DFT results

TaVMo6 in P4/mmm, Sc substituting for Ta, 1 in 4 | r²SCAN | substitution energy E_sub 1.01 eV
YbH2O2Cl in P21/m, S substituting for Cl, 1 in 4 | GGA-PBEsol (remark: doubtful: the cell may not be fully relaxed) | substitution energy E_sub 2.62 eV
InSnSb2 in R-3m, Mg substituting for In, 1 in 7 | GGA-PBEsol | substitution energy E_sub -0.22 eV
orthorhombic BaMg₂S₃ in #71, Te-for-S substitution (6-fold site), 1 of 27 replaced | HSE | substitution energy E_sub 1.29 eV
cubic Y₄O in #221, Lu-for-Y substitution (12-fold site), 1 of 32 replaced | r²SCAN | substitution energy E_sub -0.07 eV
Fe3Ge in Fm-3m, Cu substituting for Fe (next to 8 Fe), 1 in 24 | SevenNet-0 (machine-learned potential) | substitution energy E_sub 0.79 eV
TaMo in I4/mmm, Zr substituting for Ta (8-fold site), 1 in 16 | GGA-PBEsol | substitution energy E_sub 0.58 eV
molybdic anhydride-II in #11, Cd-for-Mo substitution, 1 of 8 replaced | r2SCAN+rVV10 | substitution energy E_sub 10.32 eV
pyrite-type iridium(IV) oxide, C-for-O substitution, 1 of 16 replaced | HSE (remark: doubtful: it includes the strain energy of another functional's geometry) | substitution energy E_sub 3.06 eV
cubic Ba₂RuInO₆ in #225, Cl-for-O substitution, 1 of 18 replaced | r2SCAN+D3(BJ) (remark: not the ground state; doubtful: it includes the strain energy of another functional's geometry) | substitution energy E_sub 2.28 eV
cubic BeZn₃S₄ in #215, Cd-for-Zn substitution, 1 of 12 replaced | r²SCAN | substitution energy E_sub 0.58 eV
GeS2 in I-42d, Cd substituting for Ge, 1 in 10 | MACE-MPA-0+D3(BJ) (machine-learned potential) | substitution energy E_sub 1.78 eV